We ran r2SCAN on Hf9PdZn3Pb (Cmcm) and found that its calculated band gap Eg is 0.00 eV.

We ran HSE06 on Cs3P7 (Cm) and found that its calculated band gap Eg is 2.91 eV.

When the (100) surface of Rb2BeZnP2 (Pmma) is calculated with r2SCAN, the γ_surf is 0.48 J/m².

When GdLiRb₂H₆ (#225) is calculated with an estimate of Ce³⁺'s light (r2SCAN+U ΔSCF and a learned potential's force constants, scaled to measurement), the est. Ce(III) 5d-to-4f transition energy in emission is 1.95 eV.